Formula  System  Functional  Remark  Result
•N≡Ga3 dangling bond with an added H, near the interface of Si3N4 on polar-face GaN  1.0 Å into the GaN from interface 2, the N face, (000-1), of GaN against Si3N4  r2SCAN  one site in one model; the defect moves or rebonds away from this site; a lower structure may be missing; not checked against measurements  binding energy (positive if bound) relative to a free H atom (Fermi level at mid-gap of GaN) 3.36 eV; binding energy (positive if bound) relative to a free H atom (Fermi level at the CBM of GaN) 2.18 eV
near-interfacial C-on-O defect (H added) in Al2O3 (amorphous) on In2O3(001) (bixbyite)  6.2 Å into the bixbyite In2O3 from interface 1  HISS  one site in one model; includes a wider rearrangement of the stack; an unsure charge correction; its depth differs with its charge; the passivant doesn't stay bonded at the defect; not checked against measurements  binding energy (positive if bound) relative to a free H atom (Fermi level at the VBM of bixbyite In2O3) 4.53 eV; binding energy (positive if bound) relative to a free H atom (Fermi level at mid-gap of bixbyite In2O3) 2.75 eV
substitutional C on an O site with added H near the amorphous HfO2/amorphous In2O3 interface  6.4 Å into the amorphous In2O3 from interface 1  r2SCAN  one site in one model; includes a wider rearrangement of the stack; an unsure charge correction; not checked against measurements  binding energy (positive if bound) relative to a free H atom (charge +5 before and after) 4.37 eV; binding energy (positive if bound) relative to a free H atom (charge +4 before and after) -0.50 eV
V_O + H near the interface of a-Hf0.5Zr0.5O2 on a-SiO2  1.2 Å into the amorphous Hf0.5Zr0.5O2 from interface 1  r2SCAN  one site in one model; a nearby site is lower; a lower state of another sort isn't counted; a lower structure may be missing; the passivant doesn't stay bonded at the defect; includes a wider rearrangement of the stack; not checked against measurements  binding energy (positive if bound) relative to a free H atom (Fermi level at the VBM of amorphous Hf0.5Zr0.5O2) 5.21 eV; binding energy (positive if bound) relative to a free H atom (Fermi level at mid-gap of amorphous Hf0.5Zr0.5O2) 3.10 eV
Si on Ga's site with added H near the interface of Al2O3 on GaN(0001)  6.1 Å into the GaN from interface 1, the Ga face, (0001), of GaN against Al2O3  HISS  one site in one model; the passivant doesn't stay bonded at the defect; not checked against measurements  binding energy (positive if bound) relative to a free H atom (charge +1 before and after) -0.76 eV; binding energy (positive if bound) relative to a free H atom (Fermi level at the VBM of GaN) 3.12 eV; binding energy (positive if bound) relative to a free H atom (Fermi level at mid-gap of GaN) 1.09 eV
O on C's site with added H near the interface of SiO2 on the polar faces of 4H-SiC  4.2 Å into the 4H-SiC from interface 1, the Si face, (0001), of 4H-SiC against SiO2  HISS  one site in one model; not checked against measurements  binding energy (positive if bound) relative to a free H atom (charge +2 before and after) -0.54 eV; binding energy (positive if bound) relative to a free H atom (charge +1 before and after) 2.47 eV; binding energy (positive if bound) relative to a free H atom (charge 0 before and after) 1.94 eV; binding energy (positive if bound) relative to a free H atom (Fermi level at the VBM of 4H-SiC) 1.13 eV; binding energy (positive if bound) relative to a free H atom (Fermi level at mid-gap of 4H-SiC) 2.23 eV; binding energy (positive if bound) relative to a free H atom (Fermi level at the CBM of 4H-SiC) 2.30 eV
Ti_Si–H complex near the Si(001)/Si4O5N2 interface  3.1 Å into the Si from interface 1  r2SCAN  one site in one model; not checked against measurements  binding energy (positive if bound) relative to a free H atom (charge 0 before and after) 2.08 eV; binding energy (positive if bound) relative to a free H atom (charge -1 before and after) 2.21 eV; binding energy (positive if bound) relative to a free H atom (Fermi level at mid-gap of Si) 2.08 eV; binding energy (positive if bound) relative to a free H atom (Fermi level at the CBM of Si) 2.20 eV
W on Ga's site with added H near the interface of amorphous Al2O3 on β-Ga2O3(-201)  7.0 Å into the β-Ga2O3 from interface 1  HSE06  one site in one model; the passivant doesn't stay bonded at the defect; not checked against measurements  binding energy (positive if bound) relative to a free H atom (charge +3 before and after) 2.61 eV; binding energy (positive if bound) relative to a free H atom (Fermi level at mid-gap of β-Ga2O3) 2.40 eV
regular Si-Si bond with added H near the interface of SiO2 on relaxed Si0.5Ge0.5(001)  0.7 Å into the Si0.5Ge0.5 from interface 2  r2SCAN  one site in one model; the passivant doesn't stay bonded at the defect; not checked against measurements  binding energy (positive if bound) relative to a free H atom (Fermi level at the CBM of Si0.5Ge0.5) 1.62 eV
C on O's site with added H near the interface of amorphous SiO2 on amorphous InGaZnO4  1.2 Å into the amorphous SiO2 from interface 1  r2SCAN  one site in one model; its depth differs with its charge; not checked against measurements  binding energy (positive if bound) relative to a free H atom (charge +1 before and after) 4.19 eV
substitutional N on an O site with added H near the amorphous Al2O3/amorphous InGa3Zn2O8 interface  6.3 Å into the amorphous InGa3Zn2O8 from interface 1  r2SCAN  one site in one model; includes a wider rearrangement of the stack; an unsure charge correction; the passivant doesn't stay bonded at the defect; not checked against measurements  binding energy (positive if bound) relative to a free H atom (charge +5 before and after) 3.82 eV; binding energy (positive if bound) relative to a free H atom (charge +4 before and after) 3.06 eV; binding energy (positive if bound) relative to a free H atom (Fermi level at the VBM of amorphous InGa3Zn2O8) 4.44 eV; binding energy (positive if bound) relative to a free H atom (Fermi level at mid-gap of amorphous InGa3Zn2O8) 3.82 eV
N on O's site with added H near the interface of amorphous Al2O3 on amorphous InGaZnO4  0.6 Å into the amorphous InGaZnO4 from interface 2  HSE06  one site in one model; includes a wider rearrangement of the stack; an unsure charge correction; its depth differs with its charge; the passivant doesn't stay bonded at the defect; not checked against measurements  binding energy (positive if bound) relative to a free H atom (charge +5 before and after) 3.12 eV; binding energy (positive if bound) relative to a free H atom (charge +4 before and after) 3.49 eV; binding energy (positive if bound) relative to a free H atom (Fermi level at the VBM of amorphous InGaZnO4) 5.10 eV; binding energy (positive if bound) relative to a free H atom (Fermi level at mid-gap of amorphous InGaZnO4) 3.79 eV